Calculated properties

formula, symmetry, case, theory, remark, isotropic ²⁷Al hyperfine coupling a [MHz], axial ²⁷Al hyperfine coupling b (A∥ = a + 2b) [MHz]
wurtzite AlN, P6_3mc, "pair made of substitutional Li on the Al site and a N vacancy (Li_Al–V_N), charge -2, spin 1/2, about Cs symmetry, nucleus: Al with 4 N at 1.86 to 1.91 Å, 5.86 Å from the atom with the most spin, mean of 2 alike", HSE, the isotropic part lacks core polarization, 14.8, 1.32
corundum (Al2O3), -, "substitutional Mn on the Al site (Mn_Al), charge +1, spin 3/2, about C3 symmetry, nucleus: Al with 6 O at 1.83 to 2.02 Å, 2.66 Å from the atom with the most spin", DD-PBE0 on HSE06 geometries, the isotropic part lacks core polarization, 1.81, 1.08